First-principles data

formula; symmetry; system; functional; remark; result
cubic boron arsenide; F-43m, cubic; vacancy–As defect pair (V_{B}–As_{B}), charge -1, atom: B with 4 As at 2.05 to 2.08 Å, 3.4 Å from the defect; PBEsol ΔSCF on r2SCAN geometries; "such values missed their lab check, which had only other elements; one k-point can split like atoms by about 0.3 eV"; ΔEB(B 1s) relative to the perfect crystal -0.66 eV
wurtzite BeO; P63mc; B on Be's site next to F on O's site, charge -2, atom: B with 1 O at 1.46 Å and 4 Be at 1.90 to 2.02 Å, part of the defect; r2SCAN ΔSCF; such values missed their lab check, which had only other elements; "B 1s binding energy minus that of boron substituting for beryllium in charge state +1 -7.56 eV; initial-state term of ΔEB(B 1s) (reference: B on the Be site, defect charge +1) -6.51 eV; final-state contribution to the B 1s core-level shift relative to B on the Be site in charge state +1 -1.05 eV"
wurtzite aluminum nitride; P63mc, hexagonal; Sc–B defect pair (Sc_{Al}–B_{Al}), charge 0, atom: B with 4 N at 1.62 to 1.72 Å, part of the defect; r2SCAN ΔSCF; such values missed their lab check, which had only other elements; "B 1s binding energy minus that of boron substituting for aluminum in charge state 0 -0.08 eV; initial-state term of ΔEB(B 1s) (reference: B on the Al site, defect charge 0) -0.09 eV; final-state contribution to the B 1s core-level shift relative to B on the Al site in charge state 0 0.01 eV"
h-boron nitride; -; O–N defect pair (O_{N}–N_{B}), at the measured lattice, charge +1, atom: B with 1 O at 1.38 Å and 2 N at 1.43 to 1.46 Å, 1.4 Å from the defect; HSE06 ΔSCF on r2SCAN geometries; such values missed their lab check, which had only other elements; ΔEB(B 1s) relative to the perfect crystal 1.66 eV
hexagonal gallium nitride; -; Be–B defect pair (Be_{i}–B_{Ga}), charge 0, atom: B with 3 N at 1.44 to 1.52 Å and 1 Be at 2.00 Å, part of the defect; HSE06 ΔSCF on r2SCAN geometries; such values missed their lab check, which had only other elements; B 1s binding energy minus that of boron substituting for gallium in charge state 0 -1.07 eV
OH-terminated anatase TiO2(001) (4.7 terminal OH nm⁻²); -; B atom (bonded to 3 F, and to O of the surface) of intact adsorbed BF3, coverage 0.78 per nm²; HSE06 ΔSCF on r2SCAN+rVV10 geometries; "not checked against measurements; the real surface's full reconstruction is left out"; shift in B 1s core ionisation energy relative to boron attached to 3 F in BF3 gas -3.68 eV
bare (0001) β-Si3N4; -; "B atom (in BF2; bonded to 2 F, and to N of the surface) of reacted BF3 (split into BF2 (on N and Si) and F (on Si)), coverage 0.67 per nm²"; HSE06 ΔSCF on r2SCAN+rVV10 geometries; "not checked against measurements; the surface is metastable, as it has a lower form; other products may be lower; less sure, as electrons probably drifted into a level that the hole pulls down"; shift in B 1s core ionisation energy relative to boron attached to 3 F in BF3 gas -2.68 eV
clean Pt(111); -; "B atom (in B2H3; bonded to 2 H and B, and to 2 Pt of the surface; one of 2 alike) of reacted B2H6 (split into B2H3 (on Pt) and 3 × H (on Pt)), coverage 0.94 per nm²"; RPBE ΔSCF on r2SCAN+rVV10 geometries; "not checked against measurements; other products may be lower"; work-function-corrected B 1s BE shift (adsorbate-free surface Φ added) relative to B bonded to 4 H and B in gas-phase B2H6 -2.40 eV